Calculated properties

Task: estimate the MACE-MPA-0+D3(BJ) (machine-learned potential) result for the (10-10) surface plane of SrCeN<sub>2</sub> (R-3m, No. 166) (thickness t = 10.4 Å).
Answer: surface formation energy 1.88 J/m²

Q: What does PET-OMAD-S (machine-learned potential) give for the (11-20) surface plane of CaAuAs (P6<sub>3</sub>mc, No. 186) (thickness t = 8.8 Å)?
A: The surface formation energy is 0.88 J/m².

Q: What does rMS-RPBEl give for the (100) surface plane of MgPdGa (I4mm, No. 107) (thickness t = 8.1 Å) (remark: doubtful: it includes the strain energy of another functional's geometry)?
A: The surface formation energy is 1.28 J/m².

Q: What does r2SCAN meta-GGA give for the (010) surface of Pb2CdSeTe2 (Imm2) (6.2 Å film)?
A: The surface formation energy is 0.13 J/m².

Task: estimate the MACE-MPA-0 (machine-learned potential) result for the (10-10) surface of Hf2NiAsP (P63/mmc) (13.0 Å film).
Answer: surface formation energy 1.77 J/m²

Task: estimate the HSE06 hybrid DFT result for the (101) surface plane of SrCo<sub>2</sub>Sb<sub>2</sub> (I4/mmm, No. 139) (thickness t = 8.0 Å) (remark: doubtful: it includes the strain energy of another functional's geometry).
Answer: surface formation energy 0.31 J/m²

Task: estimate the r2SCAN meta-GGA result for the (11-20) surface plane of indium bismuthide (P-6m2, No. 187) (thickness t = 15.4 Å).
Answer: surface formation energy 0.07 J/m²

Q: What does HISS give for the (010) surface plane of Ag<sub>2</sub>Al (P2<sub>1</sub>/m, No. 11) (thickness t = 6.0 Å) (remark: doubtful: it includes the strain energy of another functional's geometry)?
A: The surface formation energy is 1.00 J/m².

Task: estimate the r2SCAN meta-GGA result for the (11-20) surface plane of BaPtGa<sub>2</sub> (R-3m, No. 166) (thickness t = 4.3 Å).
Answer: surface formation energy 0.76 J/m²

Q: What does DFT (PBEsol) give for the (100) surface of La2Ni2Ga (C2/c) (13.6 Å film)?
A: The surface formation energy is 1.02 J/m².

Task: estimate the GAM result for the (100) surface plane of Sc<sub>5</sub>Bi (Cmmm, No. 65) (thickness t = 8.9 Å) (remark: doubtful: it includes the strain energy of another functional's geometry).
Answer: surface formation energy 1.23 J/m²

Q: What does HSE06 hybrid DFT give for the (010) surface plane of Pb<sub>3</sub>S<sub>2</sub>Se (P2<sub>1</sub>/m, No. 11) (thickness t = 6.0 Å)?
A: The surface formation energy is 0.08 J/m².

Task: estimate the PET-OMAD-S (machine-learned potential) result for the (110) surface plane of HfPdCuIn (F-43m, No. 216) (thickness t = 9.1 Å).
Answer: surface formation energy 1.49 J/m²

Q: What does optB88-vdW give for the (0001) surface of Pt2AuTe3 (P-3m1) (5.1 Å film) (remark: doubtful: it includes the strain energy of another functional's geometry)?
A: The surface formation energy is 0.37 J/m².

Task: estimate the PET-OMat-S (machine-learned potential) result for the (110) surface plane of Heusler YCu<sub>2</sub>In (Fm-3m, No. 225) (thickness t = 9.2 Å).
Answer: surface formation energy 1.11 J/m²

Task: estimate the HSE06 hybrid DFT result for the (110) surface plane of ZrIrPdAl (F-43m, No. 216) (thickness t = 4.5 Å) (remark: doubtful: it includes the strain energy of another functional's geometry).
Answer: surface formation energy 1.55 J/m²

Q: What does PET-MAD-S 1.6 (machine-learned potential) give for the (100) surface plane of Mg<sub>4</sub>CuZn (I422, No. 97) (thickness t = 16.4 Å)?
A: The surface formation energy is 1.09 J/m².

Task: estimate the WC result for the (101) surface plane of Ti<sub>5</sub>AlPb<sub>2</sub> (I4/mcm, No. 140) (thickness t = 4.6 Å) (remark: doubtful: it includes the strain energy of another functional's geometry).
Answer: surface formation energy 1.60 J/m²

Q: What does r2SCAN+D3(BJ)-ATM give for the (110) surface of YScAuAg (F-43m) (9.8 Å film)?
A: The surface formation energy is 1.25 J/m².

Q: What does HSE06 hybrid DFT give for the (101) surface of Sc5Ir4In (P4/mmm) (9.2 Å film) (remark: doubtful: it includes the strain energy of another functional's geometry)?
A: The surface formation energy is 2.10 J/m².

Task: estimate the DFT (PBEsol) result for the (010) surface plane of ordered Hf<sub>0.5</sub>Zr<sub>1.5</sub>S<sub>3</sub> (C2/m, No. 12) (thickness t = 10.7 Å).
Answer: surface formation energy 0.77 J/m²

Task: estimate the DFT (PBEsol) result for the (101) surface of MoRu3Al2 (P4/mmm) (8.5 Å film).
Answer: surface formation energy 3.08 J/m²

Q: What does DFT (PBEsol) give for the (110) surface plane of CaYPt<sub>2</sub> (Fm-3m, No. 225) (thickness t = 12.1 Å)?
A: The surface formation energy is 1.04 J/m².

Q: What does r2SCAN meta-GGA give for the (111) surface of NpH2 (Fm-3m) (5.9 Å film) (remark: not the ground state)?
A: The surface formation energy is 0.90 J/m².